Crystal  System  Method  Remark  Result
am-HfO2 with a surface OH concentration of 6.7 per nm²  O atom (bonded to H and O; accepting an H bond from O, donating an H bond to O) of intact adsorbed H2O2, coverage 0.84 per nm²  PBEsol ΔSCF on r²SCAN+rVV10 geometries  not checked against measurements; one small patch, and a learned potential made the glass; less sure, as electrons probably drifted into a level that the hole pulls down  chemical shift ΔE_b of the O 1s photoelectron line, referred to O attached to H and a second O in gas-phase H2O2 -3.11 eV
CCCCC(ads) → CCC(ads) + C2(ads) on Ir(211)  -  harmonic transition-state theory on rev-vdW-DF2  this method missed its lab check on barriers  log10 k_fwd (s⁻¹) at 200 °C 1.1; log10 k_fwd (s⁻¹) at 300 °C 3.1; log10 k_fwd (s⁻¹) at 400 °C 4.5; common logarithm of the rate constant of the back reaction in s⁻¹ per site, at 300 °C and unit coverages -2.5
cyclo[CH(SiCl2)CHCHCHCH] on Si-terminated tetragonal MoSi2(112)  -  r²SCAN+rVV10//rev-vdW-DF2  the same calculation in rev-vdW-DF2 missed its lab check; the surface itself rearranges  ΔE_f [HCl(g)/SiH4(g)/CH4(g)/H2(g) reference] 2.61 eV
I_Si in the topmost plane of tetragonal WSi2(112) (Si termination)  I relaxes off the site  RPBE on rescaled rev-vdW-DF2 geometries  the same calculation in rev-vdW-DF2 missed its lab check on pure metals  energy to replace one silicon atom with iodine, referred to gaseous HI less half a molecule of H2 and to solid silicon -0.31 eV; energy of segregation from the corresponding site 4.4 Å deep to this site (negative if favorable) -5.14 eV
reaction Mo((CH3)3CN)2* → Mo(CH3C(CH2)(CH3)N)((CH3)3CN)* + H* on Mo(110)  -  RPBE//rev-vdW-DF2  this method puts whole depositions too far uphill; a ligand is bound by another atom than usual  reaction energy with each species adsorbed separately -0.53 eV
Pca2₁ HfO2 with In on 3.12% and Nb on 3.12% of the cation sites  stress-free, one quasi-random Hf30InNbO64 cell  HSE06  not checked against measurements  a lattice parameter 5.248 Å; unit-cell edge b 5.032 Å; lattice constant c 5.062 Å
ZnO  interstitial hydrogen atom paired with sulfur on the oxygen site, charge +1, Cs symmetry, local vibrational mode: the 2nd highest of 4 found about its light atoms, a bend or wag of H across its bond to O  r2SCAN  further local modes may be missing  deuterium isotopic shift Δν in the harmonic approximation (D substituted for the defect H) -236.1 cm^-1; ν(H)/ν(D) (harmonic, H → D at the defect) 1.375; ¹⁶O → ¹⁸O isotope shift of the harmonic frequency for an O atom 0.98 Å from the defect H atom -1.3 cm^-1
clean (0001) facet of Ru  reaction [C6H13S]* + Hf(NMe2)4 → NMe2* + [C6H13S]Hf(NMe2)3 (Hf(NMe2)4 = tetrakis(dimethylamido)hafnium) at a full inhibitor layer of hexanethiol (bound by HexSH → C6H13S* + ½ H2; 5.7 per nm²), less one molecule per cell,, 1.57 nm² cell, gas at 10 Pa  transition-state theory on rev-vdW-DF2//r²SCAN+rVV10  not checked against measurements; from a constrained structure, not a true saddle; with estimated vibrations  log10 of the rate constant from the adsorbed state in s⁻¹ at 250 °C -40.6
Al-terminated RuAl(100): AlH3(N(CH3)3)* -> AlH2(N(CH3)3)* + H*  -  rev-vdW-DF2  -  Al-H bond length in the transition state (breaking bond) 3.76 Å; TS imaginary mode frequency with a frozen slab (absolute value) 232 cm^-1; net adsorbate charge at the transition state from Bader analysis -0.64 e; ZPE correction to the forward barrier -0.10 eV
reaction 1/2 [CoCl2]2(g) + H2(g) → Co(s) + 2 HCl(g)  -  optB88-vdW//rev-vdW-DF2  this method missed its lab check, putting depositions too far uphill  ΔE_el for the reaction -0.54 eV; Gibbs free energy change at 200 °C for gaseous reactants and products each at 1 bar -0.73 eV; Gibbs free energy change at 300 °C for gaseous reactants and products each at 1 bar -0.77 eV; Gibbs free energy change at 400 °C for gaseous reactants and products each at 1 bar -0.81 eV
gas-phase reaction Sn(OEt)4 → Sn(OH)(OEt)3 + C2H4  -  transition-state theory on ωB97M-V//PBE0-D3(BJ)  not checked against measurements  log10 k∞ (s⁻¹) at 200 °C -14.1; log10 k∞ (s⁻¹) at 300 °C -9.2; log10 k∞ (s⁻¹) at 400 °C -5.6
gas-phase dissociative ionization e⁻ + SiCl3(StBu) → SiCl3 + StBu⁺ (rearranged) + 2 e⁻  -  B2GP-PLYP-D3(BJ)//ωB97X-D3(BJ)  not checked against measurements  thermochemical reaction threshold ΔE(0 K) 10.07 eV
SiH2 adsorbed on Si(100)-(2×1), with one OH and one H on each dimer, and every OH on the same side of the row  coverage 0.85 per nm², reacted: SiOH3 (with OH from the surface, on Si)  r²SCAN+rVV10  not checked against measurements; other products may be lower  adsorption energy of the reacted state relative to the gas-phase molecule (negative if exothermic) -3.27 eV
pair of neutral S and Xe atoms in vacuum  lowest electronic state found, positive if the Xe end is positive  scalar-relativistic r²SCAN  -  dipole moment at a separation of 2 Å 3.35 D; dipole moment at a separation of 2.2 Å 3.71 D; dipole moment at a separation of 2.4 Å 3.82 D; dipole moment at a separation of 2.6 Å 1.82 D; dipole moment at a separation of 2.8 Å 1.54 D; dipole moment at a separation of 3 Å 1.21 D
elementary step CoH(PF3)* → Co(PF3)* + H* at the Co/Si-terminated (100) surface of CoSi  -  RPBE//rev-vdW-DF2  -  intrinsic activation energy of the surface step, from the adsorbed reactant 0.48 eV
Ge-segregated Mo(001)/TiN(001) coincidence interface  one solute atom per 0.79 nm², matched at 8:9 surface cells, rotated by 45°, TiN strained by -0.7% and -0.7%  r2SCAN  this method missed its lab check; an idealized interface, with no sites tried inside the TiN  effect of solute on work of separation, per solute atom, Rice-Wang (positive = cohesion-enhancing, negative = embrittling), TiN-side fracture surface carrying the solute 2.33 eV; change in work of separation per unit area, solute on the TiN fracture surface 0.47 J/m^2